Simulation summary

Compound & Symmetry & Case & Functional & Calculated VBM–CBM gap [eV] \\
\hline
zeta-V$_{4}$C$_{3}$ & - & - & DFT-HSE06 & 0.00 \\
Fe3Sn & P63/mmc & spins parallel & SOGGA & 0.00 \\
La$_{2}$Zn$_{3}$Si & #69 & - & r²SCAN+SOC & 0.00 \\
CdHgS$_{2}$ & #11 & - & DFT-HSE06 & 1.49 \\